DFT results

| compound | space group | system | functional | remark | computed VBM–CBM gap [eV] | measured |
|---|---|---|---|---|---|---|
| Zr6Hf2ON | P4/mmm | ordered, space group P4/mmm, 33% unlike pairs | r2SCAN | - | 0.0 | - |
| RuNiCu6Rh4 | P-1 | - | HSE12s | - | 0.0 | - |
| Ni3CoMgO8 | R-3m | ε_biax = +3% in the (11-20) plane | HSE06 | - | 0.0 | - |
| Ag2CuAu9 | C2/m | -0.75% biaxial strain in the (100) plane | HSE06 | - | 0.0 | - |
| Zn3Ge | P63/mmc | - | AM05 | - | 0.0 | - |
| Sn2C3 | Imma | - | HSE06+D3(BJ) | doubtful: it relaxed to a cell whose proportions differ from the given one's by over 8% | 0.0 | - |
| ordered Ge6.5Si0.5C | Cm | -3% axial strain along [001] at fixed cross-section | HISS | doubtful: the k-points may have missed a band edge, or a crossing of bands | 0.2 | - |
| RbNa5As2 | P3m1 | - | HSE06 | - | 0.5 | - |
| ordered Ga0.5Al0.5Se | P-6m2 | ε_biax = -2% in the (0001) plane | LDA | - | 1.3 | - |
| In2Al2NPAs2 | Amm2 | - | HSEsol | - | 0.5 | - |
| Sb2STe2 | P2/m | uniaxial [010] strain of +1% | HSE06+D3 | - | 0.4 | - |
| W | Fd-3m | ε_biax = +1.5% in the (001) plane | MN12-SX | - | 0.0 | unstrained W (phase not stated): band gap 0 eV (a metal, no gap) |
| AlCd2AgSe4 | Cm | +3% axial strain along [100] at fixed cross-section | HSE06 | - | 1.1 | - |
| AlB2-type MnB2 | P6/mmm | sheared by +1.12% between the [1-100] and [0001] axes | PBEsol+DMFT | - | 0.0 | unstrained MnB2 (P6/mmm): band gap 0 eV (a metal, no gap) |
| ZrAg2Ca2Se4S | Cm | - | PBEsol | doubtful: the gap is so narrow that the bands may be crossed or inverted | 0.1 | - |
| C8H12N4 | P-1 | uniaxial [001] strain of +2.4% | vdW-DF-cx | - | 3.0 | - |